Simulation summary

Calculations on a Ga atom (bonded to 4 O; 3.82 Å from the defect) at an O vacancy holding two H (charge 0; as two H on metals; the missing O was bonded to 3 Ga; nearest metals Ga at 1.7 Å, Ga at 1.9 Å, Ga at 2.3 Å, Ga at 3.3 Å and Ga at 3.4 Å) in amorphous Ga-Zn-O with Ga:Zn = 5:1 with DFT (r2SCAN) (remark: not checked against measurements; a learned potential made the glass; with the core hole its sign may differ) yield a Ga 1s XPS binding energy shift (initial-state approximation) referenced to the mean of all Ga sites in the defect-free film of 0.26 eV and a Ga 1s BE shift (initial state only, same atom, defective minus pristine) of -0.01 eV. Calculations on a Ga atom (bonded to 4 O; 3.59 Å from the defect) at an O vacancy holding one H (charge +1; as H on metal; the missing O was bonded to 2 Ga and 1 Zn; nearest metals Ga at 1.6 Å, Zn at 2.4 Å, Ga at 2.4 Å, Ga at 3.1 Å and Ga at 3.1 Å) in amorphous Ga-Zn-O with Ga:Zn = 2:1 with DFT (r2SCAN) (remark: not checked against measurements; a learned potential made the glass; without the cell's charged background, about 0.2 eV higher per unit of positive charge; with the core hole its sign may differ) yield a Ga 1s XPS binding energy shift (initial-state approximation) referenced to the mean of all Ga sites in the defect-free film of -0.20 eV and a Ga 1s BE shift (initial state only, same atom, defective minus pristine) of -0.06 eV. Calculations on a Ga atom (bonded to 5 O; 3.45 Å from the defect) at interstitial H (charge -1; as H on metal; nearest metals In at 1.8 Å, In at 2.1 Å, Ga at 2.7 Å, In at 3.2 Å and Ga at 3.4 Å) in amorphous In-Ga-O with In:Ga = 1:1 with DFT (r2SCAN) (remark: not checked against measurements; a learned potential made the glass; usually not the lowest form at this charge; includes a lasting rearrangement of the glass; without the cell's charged background, about 0.2 eV higher per unit of positive charge; with the core hole its sign may differ) yield a Ga 1s XPS binding energy shift (initial-state approximation) referenced to the mean of all Ga sites in the defect-free film of -0.38 eV and a Ga 1s BE shift (initial state only, same atom, defective minus pristine) of 0.02 eV. Calculations on a Ga atom (neighbours O at 1.82, 1.85 and 1.86 Å; H at 1.56 Å; nearest metal Ga at 3.02 Å; 1.56 Å from the defect) at an O vacancy holding one H (charge +1; as H on metal; the missing O was bonded to 2 In and 2 Ga; nearest metals Ga at 1.9 Å, In at 2.3 Å, Ga at 2.4 Å, In at 2.5 Å and Ga at 3.4 Å) in amorphous In-Ga oxide (In:Ga = 3:1) with DFT (r2SCAN) (remark: not checked against measurements; a learned potential made the glass; the structure isn't a minimum in HSE06; includes a lasting rearrangement of the glass; without the cell's charged background, about 0.2 eV higher per unit of positive charge; with the core hole its sign may differ) yield a Ga 1s XPS binding energy shift (initial-state approximation) referenced to the mean of all Ga sites in the defect-free film of 0.01 eV and a Ga 1s BE shift (initial state only, same atom, defective minus pristine) of 0.13 eV. Calculations on a Ga atom (bonded to 4 O; 2.84 Å from the defect) at an O vacancy holding one H (charge +1; as H on metal; the missing O was bonded to 1 Ga and 2 Zn; nearest metals Zn at 1.6 Å, Zn at 1.9 Å, Ga at 2.8 Å, Ga at 3.2 Å and Ga at 3.4 Å) in amorphous Ga-Zn oxide (Ga:Zn = 1:1) with DFT (r2SCAN) (remark: not checked against measurements; a learned potential made the glass; includes a lasting rearrangement of the glass; without the cell's charged background, about 0.2 eV higher per unit of positive charge; with the core hole its sign may differ) yield a Ga 1s XPS binding energy shift (initial-state approximation) referenced to the mean of all Ga sites in the defect-free film of 0.56 eV and a Ga 1s BE shift (initial state only, same atom, defective minus pristine) of 0.38 eV. Calculations on a Ga atom (bonded to 4 O; 3.38 Å from the defect) at an O vacancy holding one H (charge -1; as H on metal; the missing O was bonded to 1 In and 2 Ga; nearest metals Ga at 1.4 Å, Ga at 1.6 Å, In at 2.4 Å, Ga at 2.9 Å and Ga at 3.4 Å) in amorphous In-Ga-O with In:Ga = 1:5 with DFT (r2SCAN) (remark: not checked against measurements; a learned potential made the glass; metals trap two of the electrons, and in HSE06 such forms are almost never as stable as charge +1; without the cell's charged background, about 0.2 eV higher per unit of positive charge; with the core hole its sign may differ) yield a Ga 1s XPS binding energy shift (initial-state approximation) referenced to the mean of all Ga sites in the defect-free film of 0.11 eV and a Ga 1s BE shift (initial state only, same atom, defective minus pristine) of -0.03 eV. Calculations on a Ga atom (bonded to 4 O; 3.80 Å from the defect) at interstitial H (charge -1; as H on metal; nearest metals Ga at 1.7 Å, In at 1.9 Å, In at 2.4 Å, Ga at 2.9 Å and Ga at 3.4 Å) in amorphous In-Ga oxide (In:Ga = 1:2) with DFT (r2SCAN) (remark: not checked against measurements; a learned potential made the glass; usually not the lowest form at this charge; without the cell's charged background, about 0.2 eV higher per unit of positive charge; with the core hole its sign may differ) yield a Ga 1s XPS binding energy shift (initial-state approximation) referenced to the mean of all Ga sites in the defect-free film of 0.08 eV and a Ga 1s BE shift (initial state only, same atom, defective minus pristine) of -0.21 eV. With DFT (r2SCAN), we obtain for a Ga atom (bonded to 4 O; 2.90 Å from the defect) at interstitial H (charge -1; as a hydroxyl; nearest metals Ga at 2.5 Å, Zn at 2.6 Å, Zn at 2.6 Å, Zn at 2.9 Å and Ga at 2.9 Å) in amorphous In-Ga-Zn oxide (In:Ga:Zn = 1:1:4) (remark: not checked against measurements; a learned potential made the glass; it may ionize in a larger cell; metals trap two of the electrons, and in HSE06 such forms are almost never as stable as charge +1; without the cell's charged background, about 0.2 eV higher per unit of positive charge; with the core hole its sign may differ) a Ga 1s XPS binding energy shift (initial-state approximation) referenced to the mean of all Ga sites in the defect-free film of 0.14 eV and a Ga 1s BE shift (initial state only, same atom, defective minus pristine) of 0.09 eV. Calculations on a Ga atom (bonded to 5 O; 3.60 Å from the defect) at an O vacancy (charge +2; the missing O was bonded to 1 In and 3 Ga; nearest metals Ga at 2.1 Å, Ga at 2.2 Å, Ga at 2.3 Å, In at 2.5 Å and Ga at 3.1 Å) in non-crystalline In–Ga–Zn oxide with [In]:[Ga]:[Zn] = 1:4:1 with DFT (r2SCAN) (remark: not checked against measurements; a learned potential made the glass; includes a lasting rearrangement of the glass; without the cell's charged background, about 0.2 eV higher per unit of positive charge; with the core hole its sign may differ) yield a Ga 1s XPS binding energy shift (initial-state approximation) referenced to the mean of all Ga sites in the defect-free film of 0.33 eV and a Ga 1s BE shift (initial state only, same atom, defective minus pristine) of -0.03 eV. With DFT (r2SCAN), we obtain for a Ga atom (neighbours O at 1.81, 1.84 and 1.92 Å; H at 1.63 Å; nearest metal Zn at 2.95 Å; 1.63 Å from the defect) at an O vacancy with one H 4.1 Å away (charge +1; as H on metal; the missing O was bonded to 2 Ga and 1 Zn; the metals nearest to the vacant site are Zn at 2.0 Å, Ga at 2.5 Å, Ga at 3.3 Å, In at 3.6 Å and In at 3.7 Å) in a-InGaZnO₄ (low density, 4.75 g/cc) (remark: not checked against measurements; a learned potential made the glass; includes a lasting rearrangement of the glass; without the cell's charged background, about 0.2 eV higher per unit of positive charge; with the core hole its sign may differ) a Ga 1s XPS binding energy shift (initial-state approximation) referenced to the mean of all Ga sites in the defect-free film of 0.68 eV and a Ga 1s BE shift (initial state only, same atom, defective minus pristine) of 0.42 eV. Calculations on a Ga atom (bonded to 4 O; 3.24 Å from the defect) at an O vacancy with one H 2.1 Å away (charge -1; as H on metal; the missing O was bonded to 1 In, 1 Ga and 1 Zn; the metals nearest to the vacant site are Zn at 1.5 Å, Ga at 1.6 Å, In at 2.4 Å, Ga at 3.1 Å and Zn at 3.3 Å) in non-crystalline In–Ga–Zn oxide with [In]:[Ga]:[Zn] = 1:3:2 with DFT (r2SCAN) (remark: not checked against measurements; a learned potential made the glass; the structure isn't a minimum in HSE06; metals trap two of the electrons, and in HSE06 such forms are almost never as stable as charge +1; without the cell's charged background, about 0.2 eV higher per unit of positive charge; with the core hole its sign may differ) yield a Ga 1s XPS binding energy shift (initial-state approximation) referenced to the mean of all Ga sites in the defect-free film of -0.29 eV and a Ga 1s BE shift (initial state only, same atom, defective minus pristine) of -0.23 eV. With DFT (r2SCAN), we obtain for a Ga atom (bonded to 4 O; 3.34 Å from the defect) (the lower in shift of 2 such) at an O vacancy (charge +2; the missing O was bonded to 2 In and 1 Ga; nearest metals In at 2.3 Å, In at 2.3 Å, Ga at 3.2 Å, Ga at 3.3 Å and Ga at 3.3 Å) in amorphous In-Ga-Zn oxide (In:Ga:Zn = 1:1:2) (remark: not checked against measurements; a learned potential made the glass; includes a lasting rearrangement of the glass; without the cell's charged background, about 0.2 eV higher per unit of positive charge; with the core hole its sign may differ) a Ga 1s XPS binding energy shift (initial-state approximation) referenced to the mean of all Ga sites in the defect-free film of -0.03 eV and a Ga 1s BE shift (initial state only, same atom, defective minus pristine) of 0.04 eV. Calculations on a Ga atom (bonded to 4 O; 3.66 Å from the defect) at interstitial H (charge -1; as H on metal; nearest metals Ga at 1.5 Å, Ga at 2.5 Å, Ga at 2.7 Å, In at 2.9 Å and In at 3.2 Å) in non-crystalline In–Ga–Zn oxide with [In]:[Ga]:[Zn] = 2:3:1 with DFT (r2SCAN) (remark: not checked against measurements; a learned potential made the glass; usually not the lowest form at this charge; without the cell's charged background, about 0.2 eV higher per unit of positive charge; with the core hole its sign may differ) yield a Ga 1s XPS binding energy shift (initial-state approximation) referenced to the mean of all Ga sites in the defect-free film of -0.29 eV and a Ga 1s BE shift (initial state only, same atom, defective minus pristine) of -0.15 eV. Calculations on a Ga atom (bonded to 5 O; 2.87 Å from the defect) at interstitial H (charge -1; as H on metal; nearest metals Ga at 1.7 Å, Ga at 1.8 Å, Ga at 2.6 Å, Ga at 2.9 Å and Ga at 3.2 Å) in amorphous Ga2O3 with DFT (r2SCAN) (remark: not checked against measurements; a learned potential made the glass; usually not the lowest form at this charge; without the cell's charged background, about 0.2 eV higher per unit of positive charge; with the core hole its sign may differ) yield a Ga 1s XPS binding energy shift (initial-state approximation) referenced to the mean of all Ga sites in the defect-free film of -0.34 eV and a Ga 1s BE shift (initial state only, same atom, defective minus pristine) of -0.35 eV. With DFT (r2SCAN), we obtain for a Ga atom (bonded to 4 O; 3.21 Å from the defect) at an O vacancy (charge 0; the missing O was bonded to 3 In; nearest metals In at 1.9 Å, In at 2.0 Å, In at 2.6 Å, Ga at 2.7 Å and Ga at 3.2 Å) in non-crystalline In–Ga–Zn oxide with [In]:[Ga]:[Zn] = 2:1:3 (remark: not checked against measurements; a learned potential made the glass; with the core hole its sign may differ) a Ga 1s XPS binding energy shift (initial-state approximation) referenced to the mean of all Ga sites in the defect-free film of 0.27 eV and a Ga 1s BE shift (initial state only, same atom, defective minus pristine) of 0.10 eV. Calculations on a Ga atom (bonded to 5 O; 3.89 Å from the defect) at an O vacancy with one H 2.8 Å away (charge -1; as H on metal; the missing O was bonded to 2 In and 2 Ga; the metals nearest to the vacant site are In at 1.8 Å, Ga at 1.9 Å, In at 2.2 Å, Ga at 2.5 Å and Ga at 3.6 Å) in amorphous In-Ga-O with In:Ga = 2:1 with DFT (r2SCAN) (remark: not checked against measurements; a learned potential made the glass; metals trap two of the electrons, and in HSE06 such forms are almost never as stable as charge +1; includes a lasting rearrangement of the glass; without the cell's charged background, about 0.2 eV higher per unit of positive charge; with the core hole its sign may differ) yield a Ga 1s XPS binding energy shift (initial-state approximation) referenced to the mean of all Ga sites in the defect-free film of -0.17 eV and a Ga 1s BE shift (initial state only, same atom, defective minus pristine) of -0.05 eV. With DFT (r2SCAN), we obtain for a Ga atom (neighbours O at 1.82, 1.83, 1.90 and 1.92 Å; nearest metal Zn at 2.81 Å) in amorphous Ga-Zn-O with Ga:Zn = 1:5 (no defects, quench #5) (remark: not checked against measurements; a learned potential made the glass) a Ga 1s XPS binding energy shift (initial-state approximation) referenced to the mean of all Ga sites in the defect-free film of 0.15 eV. Calculations on a Ga atom (bonded to 4 O; 3.49 Å from the defect) at an O vacancy with two H 2.2 and 4.7 Å away (charge +2; as one H on metal and a hydroxyl; the missing O was bonded to 2 In, 1 Ga and 1 Zn; the metals nearest to the vacant site are Zn at 2.0 Å, Ga at 2.1 Å, In at 2.5 Å, In at 2.9 Å and Ga at 3.2 Å) in non-crystalline In–Ga–Zn oxide with [In]:[Ga]:[Zn] = 1:2:1 with DFT (r2SCAN) (remark: not checked against measurements; a learned potential made the glass; without the cell's charged background, about 0.2 eV higher per unit of positive charge; with the core hole its sign may differ) yield a Ga 1s XPS binding energy shift (initial-state approximation) referenced to the mean of all Ga sites in the defect-free film of -0.45 eV and a Ga 1s BE shift (initial state only, same atom, defective minus pristine) of 0.01 eV. Calculations on a Ga atom (bonded to 4 O; 3.42 Å from the defect) at an O vacancy (charge 0; the missing O was bonded to 3 In; nearest metals In at 1.9 Å, In at 1.9 Å, In at 2.5 Å, In at 3.0 Å and Ga at 3.4 Å) in amorphous In-Ga-Zn oxide (In:Ga:Zn = 3:2:1) with DFT (r2SCAN) (remark: not checked against measurements; a learned potential made the glass; with the core hole its sign may differ) yield a Ga 1s XPS binding energy shift (initial-state approximation) referenced to the mean of all Ga sites in the defect-free film of 0.06 eV and a Ga 1s BE shift (initial state only, same atom, defective minus pristine) of -0.01 eV. With DFT (r2SCAN), we obtain for a Ga atom (bonded to 4 O; 2.45 Å from the defect) at interstitial H (charge +1; as a hydroxyl; nearest metals Ga at 2.4 Å, Ga at 2.6 Å, Ga at 2.8 Å, In at 3.1 Å and Zn at 3.1 Å) in non-crystalline In–Ga–Zn oxide with [In]:[Ga]:[Zn] = 2:1:1 (remark: not checked against measurements; a learned potential made the glass; without the cell's charged background, about 0.2 eV higher per unit of positive charge; with the core hole its sign may differ) a Ga 1s XPS binding energy shift (initial-state approximation) referenced to the mean of all Ga sites in the defect-free film of 0.09 eV and a Ga 1s BE shift (initial state only, same atom, defective minus pristine) of 0.06 eV.